Simulation summary

When rhombohedral NiRhF6 (R-3, rhombohedral) ((0001) biaxial strain, ε = +2.4%) is calculated with r2SCAN, the lowest optical-branch frequency at the BZ center (negative for an imaginary mode) is 140.6 cm-1.
When Sr2PdLiN (P4/mmm) is calculated with LDA, the formation energy from the elements is -0.60 eV/atom.
We ran PET-OMat-S (machine-learned potential) on monoclinic Cd2Sn2AsP2Sb (C2, monoclinic) and found that its lowest optical-branch frequency at the BZ center (negative for an imaginary mode) is 45.66 cm-1.
When BaAs (P-6m2) is calculated with r2SCAN, the Hill shear modulus is 16.77 GPa, the VRH Young's modulus is 43.30 GPa, the C11 is 66.41 GPa, the C12 is 38.83 GPa and the C13 is 13.60 GPa.
We ran MACE-MPA-0 (machine-learned potential) on Sr2PdZn (R3m) and found that its bulk modulus is 23 GPa.
When Sc2NiZn3 (R-3m) is calculated with PBEsol, the bulk modulus is 108 GPa.
When Ag2CO3 (P21/m) (+2.25% shear strain between [001] and [010]) is calculated with r2SCAN, the energy difference ΔE with respect to the unstrained lattice is 0.499 meV/atom and the shearing stress (τ) is 0.568 GPa.
When CaAg4P2 (Cmmm) (at 5 GPa) is calculated with PBEsol, the near-Fermi-level density of states (DOS, window half-width ≈ 0.2 eV) is 0.238 states/eV per atom.
When cubic MgTaNi2 (Fm-3m, cubic) is calculated with PBEsol (remark: without LO-TO splitting), the highest optical phonon frequency at Γ is 328 cm-1.
We ran PET-OMat-S (machine-learned potential) on orthorhombic W2Ti (Cmmm, orthorhombic) and found that its formation energy from the elements is 0.00 eV/atom.
When tetragonal LuSF (P4/nmm, tetragonal) is calculated with PBEsol (remark: doubtful), the average ε∞ is 6.207 and the directionally averaged long-wavelength refractive index is 2.491.
We ran r2SCANh on Ag2HgHfSTe3 (Cm) and found that its calculated Eg^dir is 1.384 eV.
We ran r2SCAN on In3NAsSb (P3m1) (-1% uniaxial strain along [1-100]) and found that its near-Fermi-level density of states (DOS, window half-width ≈ 0.2 eV) is 0.164 states/eV per atom, its direction-averaged ρλ is 67.24 10⁻¹⁶ Ω m², its energy difference ΔE with respect to the unstrained lattice is 0.341 meV/atom and its stress along the uniaxial loading direction (positive for tension) is -0.467 GPa.
We ran HSE06 on cubic Ba2TiSnS6 (Fm-3m, cubic) and found that its Hill shear modulus is 38.52 GPa, its VRH Young's modulus is 98.58 GPa, its C11 is 124.3 GPa, its C12 is 49.74 GPa, its C44 is 39.38 GPa and its νH is 0.280.
We ran HISS on hexagonal Sc5C3N (P63mc, hexagonal) and found that its calculated Eg is 0.84 eV.
When monoclinic ZnTeO4 (P2/c, monoclinic) ((010) biaxial strain, ε = +2.4%) is calculated with r2SCAN, the energy difference ΔE with respect to the unstrained lattice is 10.72 meV/atom and the average in-plane normal stress (+ tensile, − compressive) is 6.283 GPa.